Crystal; System; Method; Remark; Result
the (21-31) twin boundary in WC-type TaN; -; r2SCAN; -; "min. N-N interatomic distance, d_min 2.81 Å; closest N-Ta approach 2.02 Å; min. Ta-Ta interatomic distance, d_min 2.75 Å"
non-crystalline InGaZnO4; "H atom (of a hydroxyl; nearest O at 1.035 and 1.48 Å; its O has Ga at 1.86 Å (which has 5 O), In at 2.17 Å (6 O)) at interstitial H (charge +1; as a hydroxyl; nearest metals Ga at 2.3 Å, Zn at 2.6 Å, In at 2.8 Å, In at 2.9 Å and In at 3.0 Å)"; HSE06 on r²SCAN geometries; "such values missed their lab check, which had only other elements; a learned potential made the glass; includes a lasting rearrangement of the glass"; "electric quadrupole coupling constant C_Q of the ²H nucleus 0.128 MHz; electric field gradient asymmetry parameter 0.07"